Computed values

crystal, symmetry, method, result
RbK2LiPb4, Cmcm, r²SCAN, 4p orbital population per Rb atom (occupied states) 6.0; occupied Rb 4p band centre relative to the VBM -12.98 eV; 3p orbital population per K atom (occupied states) 6.0; occupied K 3p band centre relative to the VBM -15.74 eV; 6s orbital population per Pb atom (occupied states) 1.7; occupied Pb 6s band centre relative to the VBM -8.24 eV
Pd6InO8, Fm-3m, r²SCAN, 2p orbital population per O atom (occupied states) 4.9; band center ε_2p − EF of occupied O states -4.20 eV